| crystal | case | theory | remark | result |
|---|---|---|---|---|
| hydroxylated (101) face of α-cristobalite (SiO<sub>2</sub>) bearing 4.9 Q³ silanols per nm² | etch step (*O)3Si(SH) + HF(g) + H2O(g) → (*O)3SiF + H2O(g) + H2S(g) (HF replacing SH, with H2O as the proton's relay), 1.63 nm² surface cell | HSE06-D3(BJ)//r²SCAN+rVV10 with a CCSD(T) cluster correction | r2SCAN+rVV10 missed its lab check on barriers | activation barrier (from the adsorbed state) 1.44 eV; transition-state energy (relative to the separated reactants) 0.31 eV; reverse barrier (from the adsorbed products) 1.99 eV |
| 4H-silicon carbide | C on the Si site adjacent to a N dopant on a C site (C<sub>Si</sub>–N<sub>C</sub>), 4H polytype, charge +1, Cs symmetry, local vibrational mode: the highest of 3 | r²SCAN | may lie within the host's longitudinal optical band | share of the mode's kinetic energy (on the defect's C) 0.52; share of the mode's kinetic energy (on a C 1.53 Å from the defect's C, the higher in share of 2 such) 0.15; share of the mode's kinetic energy (on a C 1.53 Å from the defect's C, the lower in share of 2 such) 0.10; share of the mode's kinetic energy (on a C 1.54 Å from the defect's C) 0.07; angle of the motion from the c axis (for the defect's C) 79 degrees |
| a shorted capacitor of polar (Pca21) Hf0.5Zr0.5O2 (001) between Ti-ended TiN(111) electrodes | 8 cation planes thick, ordered alloy, rock-salt TiN strained to fit the film, abrupt single-domain model, polarization counted from cubic fluorite, with 1/2 O removed for each outermost cation at its top interface, polarized away from the top interface | LDA on r²SCAN+rVV10 geometries | not checked against measurements; the film became distorted at an interface; the reference film became distorted at an interface; includes any change in the interface's reconstruction | energy change from the stoichiometric interface (relative to O2 at 0 K, uncorrected) 5.79 eV per O removed |
| the gas-phase dissociation HfCl3(dmp) → HfCl2(dmp) + Cl | dmp: 3-dimethylaminopropyl | PBE0-D3(BJ)//ωB97X-D3(BJ) | not checked against measurements | bond dissociation energy at 0 K 5.30 eV |
| amorphous Al<sub>2</sub>O<sub>3</sub> with 7.2 OH per 100 Å² of surface | reaction [C4H12NSi]* + Mo(C6H6)2 → [C4H12NSi]Mo(C6H6)* + C6H6 at a full inhibitor layer of bis(dimethylamino)dimethylsilane (bound by SiMe2(NMe2)2 + H* → SiC4H12N* + C2H7N; 1.8 per nm²), 10 Pa gas pressure, 1.11 nm² cell | transition-state theory on HSE06-D3(BJ)//r²SCAN+rVV10 | not checked against measurements; from a constrained structure, not a true saddle; one patch of a glass that a learned potential made; the slab has a lower form; the true top may be higher; with estimated vibrations | Arrhenius activation energy of the reaction from the adsorbed state (250 °C) 2.58 eV; log10 of the rate constant of the reaction from the adsorbed state in s⁻¹ (250 °C) -11.3 |
| single GeS sheet adopting the SnS crystal structure | biaxial strain ε = +2%, uniform polarization switching, fixed cell | HSE06 on r²SCAN+rVV10 geometries | not checked against measurements; not at this method's own saddle | switching barrier 615.60 meV per 4-atom cell |
| adsorbate-free Si(001)-(2x1) | band of the rock of SiH2 bonded to C and Ge (mixed with the rock of CH3 bonded to Si; one mode per cell) at the reacting site after the step SiH3CH3(g) → SiH2CH3* + H* (at the two atoms of one dimer (bare Si and bare Ge)), cell area 2.4 nm² | GGA-PBEsol | not checked against measurements; the product may have lower forms | infrared intensity (per cell, field normal to the surface) 0.7 km/mol |
| amorphous In-Ga mixed oxide with a molar In-to-Ga ratio of 2:1 | O atom (bonded to 4 In at 2.16 to 2.27 Å), quenched sample no. 1, free of defects | r²SCAN with semicore states | such values missed their lab check; a learned potential made the glass | quadrupole coupling C_Q of ¹⁷O 3.11 MHz |